Formula, Symmetry, System, Theory, Remark, Result
tetragonal TaVCr4Ga2, "I4/mmm, #139", -, r2SCAN, doubtful, DOS within ~0.2 eV of EF 0.627 states/eV per atom; spin polarization P close to the Fermi level -36.11 %; largest on-site spin moment 2.516 μB
MoNi, Pmma, on the lattice of MoIr, HSE06, -, DOS within ~0.2 eV of EF 0.646 states/eV per atom; mean Fermi velocity ⟨vF⟩ 4.013 10⁵ m/s
tetragonal V2Mo, "I4/mmm, #139", -, LDA (VWN), -, DOS within ~0.2 eV of EF 1.182 states/eV per atom; mean Fermi velocity ⟨vF⟩ 4.035 10⁵ m/s
hexagonal SrIn5, "P6/mmm, #191", -, rev-vdW-DF2, -, DOS within ~0.2 eV of EF 0.472 states/eV per atom
hexagonal SrAuSn, "P6_3/mmc, #194", -, PBEsol, doubtful: it relaxed to a cell whose proportions differ from the given one's by over 8%, "DOS within ~0.2 eV of EF 0.682 states/eV per atom; unscreened plasma energy averaged over polarisation directions 4.541 eV; in-plane Drude plasma frequency 3.900 eV; bare c-axis plasma frequency ωp,c 5.608 eV; orientation-averaged ρλ product 14.82 10⁻¹⁶ Ω m²; resistivity–mean free path product in the basal plane 19.74 10⁻¹⁶ Ω m²"
cubic WO2, "Fm-3m, #225", -, MS2, -, DOS within ~0.2 eV of EF 1.494 states/eV per atom; mean Fermi velocity ⟨vF⟩ 1.995 10⁵ m/s
trigonal WTiMoS6, "P3m1, #156", -, LDA+SOC, -, DOS within ~0.2 eV of EF 0.195 states/eV per atom
monoclinic SrAu2Ga, "C2/m, #12", fixed SrCu2Ga cell, PBEsol, -, DOS within ~0.2 eV of EF 0.497 states/eV per atom; mean Fermi velocity ⟨vF⟩ 7.142 10⁵ m/s
hexagonal HfTi2, "P6/mmm, #191", -, LDA (VWN), -, DOS within ~0.2 eV of EF 0.941 states/eV per atom; mean Fermi velocity ⟨vF⟩ 2.581 10⁵ m/s
rhombohedral Ti2ZnAl3, "R-3m, #166", -, r2SCAN, "doubtful: a missing or small moment may come from starting with too little spin, or none", DOS within ~0.2 eV of EF 0.575 states/eV per atom
tetragonal Sc2AuIn, "P4/mmm, #123", at 2 GPa, BLYP, -, DOS within ~0.2 eV of EF 0.827 states/eV per atom
orthorhombic AgInSe, "Cmcm, #63", fixed KInSe cell, r2SCAN, -, DOS within ~0.2 eV of EF 0.177 states/eV per atom
hexagonal Ti3Pt, "P6_3/mmc, #194", -, r2SCAN, -, DOS within ~0.2 eV of EF 1.124 states/eV per atom
Nb2BC, Amm2, on the lattice of V2BC, WC, -, DOS within ~0.2 eV of EF 0.302 states/eV per atom; mean Fermi velocity ⟨vF⟩ 7.458 10⁵ m/s
monoclinic AlB3Sb3As, "Pm, #6", -, rSCAN, -, DOS within ~0.2 eV of EF 0.048 states/eV per atom
Cu3Au-type PtNi3, -, (001) plane strained biaxially by +1.5%, WC, -, DOS within ~0.2 eV of EF 1.645 states/eV per atom; mean Fermi velocity ⟨vF⟩ 2.529 10⁵ m/s; spin polarization P close to the Fermi level -64.09 %; largest on-site spin moment 0.734 μB